DFT results

r2SCAN meta-GGA predicts that La4PdIn3 (space group P4/mmm) has a states at the Fermi level per eV per atom of its element (La 5d) of 0.87, a states at the Fermi level per eV per atom of its element (La 4f) of 0.097, a states at the Fermi level per eV per atom of its element (Pd 4d) of 0.13, a states at the Fermi level per eV per atom of its element (In 5s) of 0.040 and a states at the Fermi level per eV per atom of its element (In 5p) of 0.41.
r2SCAN meta-GGA gives Sr8In2P (space group C2/m) a states at the Fermi level per eV per atom of its element (Sr 4d) of 0.45, a states at the Fermi level per eV per atom of its element (In 5s) of 0.018, a states at the Fermi level per eV per atom of its element (In 5p) of 1.01 and a states at the Fermi level per eV per atom of its element (P 3p) of 0.065.
r²SCAN+rVV10 predicts that NaCl-type tin selenide has a states at the Fermi level per eV per atom of its element (Sn 5s) of 0.004, a states at the Fermi level per eV per atom of its element (Sn 5p) of 0.012 and a states at the Fermi level per eV per atom of its element (Se 4p) of 0.006.
r2SCAN meta-GGA gives Sr4IrZn (space group C2/c) a states at the Fermi level per eV per atom of its element (Sr 4d) of 0.56, a states at the Fermi level per eV per atom of its element (Ir 5d) of 0.24 and a states at the Fermi level per eV per atom of its element (Zn 3d) of 0.003.
r2SCAN meta-GGA gives Ti2S (space group Pnma) a states at the Fermi level per eV per atom of its element (Ti 3d) of 0.85 and a states at the Fermi level per eV per atom of its element (S 3p) of 0.077.
r2SCAN meta-GGA predicts that SrYMg4 (space group F-43m) has a states at the Fermi level per eV per atom of its element (Sr 4d) of 0.81 and a states at the Fermi level per eV per atom of its element (Y 4d) of 1.42.
r²SCAN+rVV10 gives Ag6SeCl12 (space group R-3) a states at the Fermi level per eV per atom of its element (Ag 4d) of 0.51, a states at the Fermi level per eV per atom of its element (Se 4p) of 0.027 and a states at the Fermi level per eV per atom of its element (Cl 3p) of 0.33.
r2SCAN meta-GGA predicts that Y2Pd15Ag2 (space group R-3m) has a states at the Fermi level per eV per atom of its element (Y 4d) of 0.24, a states at the Fermi level per eV per atom of its element (Pd 4d) of 1.04 and a states at the Fermi level per eV per atom of its element (Ag 4d) of 0.051.